GGA-PBEsol predicts that the indium silver selenide InAg$_{7}$Se$_{4}$ in C2/m has a lowest optical phonon at the zone centre (negative if imaginary) of -25.34 cm⁻¹. PET-OMat-S (machine-learned potential) gives InAlPSb in Pmm2 a lowest optical phonon at the zone centre (negative if imaginary) of 65.15 cm⁻¹. GGA-PBE gives wurtzite Si$_{0.5}$Ge$_{0.5}$ a lowest optical phonon at the zone centre (negative if imaginary) of 72.08 cm⁻¹. GGA-PBE gives delta′-NbN in P6$_{3}$/mmc a lowest optical phonon at the zone centre (negative if imaginary) of 167.1 cm⁻¹. r²SCAN gives the sodium cobalt gallium oxide Na$_{2}$CoGaO$_{4}$ in C2/m a lowest optical phonon at the zone centre (negative if imaginary) of 187.8 cm⁻¹. SevenNet-0 (machine-learned potential) gives the palladium chromium nickel oxide Pd$_{2}$CrNiO$_{4}$ in P2/m a lowest optical phonon at the zone centre (negative if imaginary) of 16.87 cm⁻¹. GFN1-xTB (tight binding) predicts that GeSi2 in P-3m1 (+2.4% uniaxial strain along [1-100], other dimensions held) has a lowest optical phonon at the zone centre (negative if imaginary) of 62.18 cm⁻¹. PET-OMat-S (machine-learned potential) gives ordered Si$_{0.5}$Sn$_{0.5}$ in P6$_{3}$mc a lowest optical phonon at the zone centre (negative if imaginary) of 45.38 cm⁻¹. MACE-MPA-0 (machine-learned potential) predicts that BiKGe$_{2}$O$_{6}$ in I$\bar{4}$2m has a lowest optical phonon at the zone centre (negative if imaginary) of -155.1 cm⁻¹. MACE-MPA-0 (machine-learned potential) predicts that MgGa2As2 in R-3m has a lowest optical phonon at the zone centre (negative if imaginary) of 62.46 cm⁻¹. PET-OMat-S (machine-learned potential) gives Pd$_{3}$Co$_{5}$Si$_{2}$Ge$_{2}$ in Pmm2 a lowest optical phonon at the zone centre (negative if imaginary) of -93.97 cm⁻¹. GFN1-xTB (tight binding) predicts that Ge2Si in Imm2 (at 8 GPa) has a lowest optical phonon at the zone centre (negative if imaginary) of 53.61 cm⁻¹. GGA-PBE gives the molybdenum aluminum nitride MoAlN$_{2}$ in P3m1 a lowest optical phonon at the zone centre (negative if imaginary) of 165.8 cm⁻¹. GGA-PBEsol gives Sn$_{2}$Ge$_{3}$SiN$_{8}$ in Cm (+0.5% biaxial strain in the (001) plane) a lowest optical phonon at the zone centre (negative if imaginary) of 123.7 cm⁻¹. GGA-PBEsol gives the hafnium tungsten nitride HfWN$_{2}$ in P$\bar{6}$m2 a lowest optical phonon at the zone centre (negative if imaginary) of 133.8 cm⁻¹. SevenNet-0+D3(BJ) (machine-learned potential) gives CdCs$_{2}$S$_{2}$O$_{6}$ in R$\bar{3}$m a lowest optical phonon at the zone centre (negative if imaginary) of 66.74 cm⁻¹. GGA-PBE gives the copper indium scandium oxide Cu$_{2}$InScO$_{4}$ in P$\bar{3}$m1 a lowest optical phonon at the zone centre (negative if imaginary) of 43.74 cm⁻¹. r2SCAN+rVV10 gives MoWS$_{2}$Te$_{2}$ in P$\bar{6}$m2 (+1.6% biaxial strain in the (0001) plane, other dimensions held) a lowest optical phonon at the zone centre (negative if imaginary) of 26.28 cm⁻¹. r2SCAN+D3(BJ) gives ordered Mg$_{0.5}$Zn$_{0.5}$O in Pmc2$_{1}$ (+2% uniaxial strain along [100]) a lowest optical phonon at the zone centre (negative if imaginary) of 102.8 cm⁻¹. PET-OMat-S (machine-learned potential) gives the Ru-Cu-Ni compound Ru$_{2}$CuNi in Pmmm a lowest optical phonon at the zone centre (negative if imaginary) of 106.3 cm⁻¹. GGA-PBEsol gives PtPd2NiSi4 in Pm a lowest optical phonon at the zone centre (negative if imaginary) of 88.83 cm⁻¹. SevenNet-0 (machine-learned potential) predicts that LiRuIn2 in Fm-3m has a lowest optical phonon at the zone centre (negative if imaginary) of 94.16 cm⁻¹. SevenNet-l3i5 (machine-learned potential) gives the aluminum lead tantalum oxide AlPb$_{2}$TaO$_{6}$ in Amm2 a lowest optical phonon at the zone centre (negative if imaginary) of 20.34 cm⁻¹. GGA-PBE gives ordered Hf$_{0.5}$Zr$_{0.5}$ in P$\bar{6}$m2 a lowest optical phonon at the zone centre (negative if imaginary) of 83.99 cm⁻¹. MACE-MPA-0 (machine-learned potential) predicts that FeCO$_{3}$ in R$\bar{3}$c (at 5 GPa) has a lowest optical phonon at the zone centre (negative if imaginary) of 144.2 cm⁻¹. GGA-PBEsol predicts that the strontium tin arsenide SrSn$_{2}$As$_{2}$ in R$\bar{3}$m (+1.6% biaxial strain in the (0001) plane, other dimensions held) has a lowest optical phonon at the zone centre (negative if imaginary) of 59.98 cm⁻¹. EAM (force field) predicts that NiAl in P213 (on the lattice of PtAl) has a lowest optical phonon at the zone centre (negative if imaginary) of 47.16 cm⁻¹. PET-OMat-S+D3(BJ) (machine-learned potential) predicts that a 2D slab of Bi$_{2}$Te$_{2}$Se (+2% biaxial strain in its plane) has a lowest optical phonon at the zone centre (negative if imaginary) of 37.42 cm⁻¹. GGA-PBE gives NaSbS$_{2}$ in R$\bar{3}$m (remark: doubtful) a lowest optical phonon at the zone centre (negative if imaginary) of 71.22 cm⁻¹. EAM (force field) gives the Ni-Pd compound Ni$_{3}$Pd in Pmm2 a lowest optical phonon at the zone centre (negative if imaginary) of 102.7 cm⁻¹. GFN1-xTB (tight binding) gives the titanium vanadium nitride Ti$_{4}$VN$_{5}$ in R$\bar{3}$m a lowest optical phonon at the zone centre (negative if imaginary) of 94.18 cm⁻¹. GGA-PBE predicts that cubic TiS$_{2}$ in Fd$\bar{3}$m (at 8 GPa) has a lowest optical phonon at the zone centre (negative if imaginary) of 117.2 cm⁻¹.